Computed values

With HSE06, we obtain for FeSbO4 (I41md) a maximum local magnetic moment of 4.04 μB, a Js of 0.00 T and a FM stabilisation energy against the most favourable competing order of -94 meV per magnetic atom.